Calculated properties

formula & space group & system & functional & remark & result \\
\hline
Cl6 Hg1 Na2 Pb1 & R3 & ε_[1-100] = -1.5%, uniaxial & MACE-MPA-0 (machine-learned potential) & - & energy difference ΔE with respect to the unstrained lattice 0.375 meV/atom; uniaxial stress (tension positive) -0.291 GPa \\
Br6 Ca1 In2 Pb1 & R3 & ε = +3% along [0001], all other strain components zero & DFT-r2SCAN & - & energy difference ΔE with respect to the unstrained lattice 1.781 meV/atom; uniaxial stress (tension positive) 0.508 GPa \\
Nb3 O8 W1 & Pm-3m & ε = +2.4% along [111], all other strain components zero & SevenNet-l3i5 (machine-learned potential) & - & energy difference ΔE with respect to the unstrained lattice 5.592 meV/atom; uniaxial stress (tension positive) 6.929 GPa \\
Pb1 Te2 & I4/mcm & +4.5% [110]/[001] shear strain & DFT-HSE06 & - & energy difference ΔE with respect to the unstrained lattice 4.441 meV/atom; shear stress 0.955 GPa \\
H1 S1 Y1 & P6$_3$/mmc & -1% biaxial strain parallel to (11-20) & SCAN+rVV10 & - & energy difference ΔE with respect to the unstrained lattice 2.602 meV/atom; average in-plane normal stress (+ tensile, − compressive) -2.290 GPa \\
Hg2 Mg2 S1 Se3 & P3m1 & under biaxial strain of -3% in the (10-10) plane, other dimensions fixed & DFT-r2SCAN & - & energy difference ΔE with respect to the unstrained lattice 18.29 meV/atom; average in-plane normal stress (+ tensile, − compressive) -3.829 GPa \\
Fe1 Pd1 Pt2 & P4/mmm & ε_[110] = -0.75%, uniaxial & EAM (force field) & - & energy difference ΔE with respect to the unstrained lattice 0.522 meV/atom; uniaxial stress (tension positive) -1.630 GPa \\
Ge1 In2 Pb1 Te2 & Cm & +3% biaxial strain parallel to (001) & r2SCAN+rVV10 & - & energy difference ΔE with respect to the unstrained lattice 13.45 meV/atom; average in-plane normal stress (+ tensile, − compressive) 1.940 GPa \\
InSb-IV & Cmcm & +2.4% uniaxial strain along [001] & DFT-r2SCAN & doubtful & energy difference ΔE with respect to the unstrained lattice 1.375 meV/atom \\
Al5 As1 Ga1 P5 & Cm & +2% biaxial strain parallel to (001) & SCAN+rVV10 & - & energy difference ΔE with respect to the unstrained lattice 9.817 meV/atom; average in-plane normal stress (+ tensile, − compressive) 3.649 GPa \\
Zn4S2SeTe & Pm & +1.6% uniaxial strain along [100] & PET-MAD-S 1.6+D3(BJ) (machine-learned potential) & - & energy difference ΔE with respect to the unstrained lattice 1.890 meV/atom; uniaxial stress (tension positive) 1.723 GPa \\
L12 Ni3Fe & Pm-3m & +2.4% biaxial strain in the (001) plane, other dimensions held & MACE-MPA-0 (machine-learned potential) & - & energy difference ΔE with respect to the unstrained lattice 17.18 meV/atom; average in-plane normal stress (+ tensile, − compressive) 9.636 GPa \\
Be2 Br6 Cs1 K1 & Cm & +1.5% biaxial strain parallel to (100) & DFT-PBEsol & - & energy difference ΔE with respect to the unstrained lattice 1.459 meV/atom; average in-plane normal stress (+ tensile, − compressive) 0.471 GPa \\
cadmium hafnate (CdHfO$_3$) & R-3 & under biaxial strain of +2.4% in the (10-10) plane, other dimensions fixed & PET-OMAD-S (machine-learned potential) & - & energy difference ΔE with respect to the unstrained lattice 13.96 meV/atom; average in-plane normal stress (+ tensile, − compressive) 6.828 GPa \\
La4 O12 Ti3 & R-3 & +0.75% biaxial strain parallel to (0001) & PET-OMAD-S (machine-learned potential) & - & energy difference ΔE with respect to the unstrained lattice 1.176 meV/atom; average in-plane normal stress (+ tensile, − compressive) 1.927 GPa \\
zinc-blende MgSe & F-43m & +3% biaxial strain in the (001) plane, other dimensions held & DFT (LDA) & - & energy difference ΔE with respect to the unstrained lattice 14.18 meV/atom; average in-plane normal stress (+ tensile, − compressive) 2.881 GPa \\
Ag1 Hg2 In1 S4 & I-42m & ε = +3% along [001], all other strain components zero & DFT-PBEsol & - & energy difference ΔE with respect to the unstrained lattice 4.917 meV/atom; uniaxial stress (tension positive) 2.104 GPa \\
Bi2 Ca1 O6 Sr1 & R3 & -1.5% biaxial strain parallel to (10-10) & DFT-r2SCAN & - & energy difference ΔE with respect to the unstrained lattice 2.945 meV/atom; average in-plane normal stress (+ tensile, − compressive) -2.106 GPa \\
Ga1 I1 O6 Pb1 & P312 & +1% biaxial strain parallel to (0001) & DFT-PBEsol & - & energy difference ΔE with respect to the unstrained lattice 2.143 meV/atom; average in-plane normal stress (+ tensile, − compressive) 2.461 GPa \\
Ca3 F8 Pb1 & Pm-3m & +1.6% biaxial strain parallel to (001) & DFT-PBEsol & - & energy difference ΔE with respect to the unstrained lattice 3.627 meV/atom; average in-plane normal stress (+ tensile, − compressive) 2.508 GPa \\
NaBO2 & Cmc21 & -1.5% uniaxial strain along [010] & DFT-PBEsol & - & energy difference ΔE with respect to the unstrained lattice 0.476 meV/atom; uniaxial stress (tension positive) -0.748 GPa \\
As2 Ge2 Te5 & P-3m1 & ε_[11-20] = -0.75%, uniaxial & vdW-DF-cx & - & energy difference ΔE with respect to the unstrained lattice 0.354 meV/atom; uniaxial stress (tension positive) -0.558 GPa \\
orthorhombic lanthanum gallate & Pnma & +4.5% [001]/[010] shear strain & DFT-r2SCAN & - & energy difference ΔE with respect to the unstrained lattice 7.795 meV/atom; shear stress 4.684 GPa \\
Ba4 S2 Se1 Te1 & Pmmm & ε_[001] = +0.5%, uniaxial & DFT-r2SCAN & - & energy difference ΔE with respect to the unstrained lattice 0.142 meV/atom; uniaxial stress (tension positive) 0.246 GPa \\